DFT results

Compound & Space group & System & Theory & Remark & Result & measured \\
\hline
amorphous In-Ga-Zn oxide (In:Ga:Zn = 3:1:1) & - & metal with a share of the trapped electrons at interstitial H (charge -1; with two electrons trapped on metals) & r²SCAN & such values missed their lab check, which had only other elements; a learned potential made the glass; most sites may ionize in a larger cell; most sites include a lasting rearrangement of the glass; most sites are probably less stable than at charge +1 & mean absolute ¹¹⁵In NQCC (C_Q) for 17 sites occupied by In 275 MHz; ¹¹⁵In quadrupole coupling e²qQ/h (C_Q), smallest magnitude among 17 sites occupied by In 132 MHz; largest ¹¹⁵In NMR quadrupolar coupling magnitude C_Q among 17 sites where the atom in question is indium 448 MHz; SD (1σ) of abs(C_Q) for ¹¹⁵In over 17 In sites 103 MHz; absolute value of C_Q(¹¹⁵In), averaged over the 4 sites with 3-fold oxygen coordination 346 MHz; absolute value of C_Q(¹¹⁵In), averaged over the 8 sites with 4-fold oxygen coordination 300 MHz & - \\
dissociation of adsorbed SiHCl into SiCl* and H* on Si-terminated TaSi$_2$(10$\bar{1}$2) & - & - & rev-vdW-DF2 & this method missed its lab check & activation barrier relative to the adsorbed reactant 0.02 eV & - \\
the gas-phase dissociative electron attachment e⁻ + SiHEt3 → SiEt3 + H⁻ & - & - & ωB97M-V//ωB97X-D3(BJ) & not checked against measurements & E$_{th}$ (thermochemical, 0 K) 3.29 eV & - \\
gas-phase dissociative electron attachment e⁻ + MoCpCl(CO) → MoCl(CO) + Cp⁻ & - & - & ωB97M-V//ωB97X-D3(BJ) & not checked against measurements & E$_{th}$ (thermochemical, 0 K) 1.98 eV & - \\
Mo & Im$\bar{3}$m, no. 229 & (855) slab, vicinal to (211), no surface reconstruction & LDA on rescaled PBEsol geometries & not checked against measurements & work function Φ 4.31 eV & Mo (Im-3m): work function 4.6 eV (approximate value) \\
WSi$_2$ & I4/mmm, no. 139 & ruthenium atom occupying a silicon lattice site, chemical potentials bounded by the elemental phases or spontaneous vacancy formation, competing compounds not considered & PBEsol on r²SCAN geometries & not checked against measurements; may not be converged with the cell's size & Ru impurity formation energy in the W-rich limit, referenced to bulk Ru 2.57 eV; Ru impurity formation energy in the Si-rich limit, referenced to bulk Ru 3.24 eV & - \\
sphalerite-structure GaN:(Mg,Si) with 16.7 at.% Mg and 16.7 at.% Si relative to all cations & - & σ = 0, single SQS configuration, Ga$_{32}$Mg$_8$Si$_8$N$_{48}$ & r²SCAN & not checked against measurements & energy difference from the wurtzite phase, E − E$_{wurtzite}$ -1.1 meV per formula unit & - \\
gaseous SiH2I⁺ & - & cation of: iodosilyl radical & ωB97M-V//ωB97X-D3(BJ) & - & 2S+1 (ground state) 1 & - \\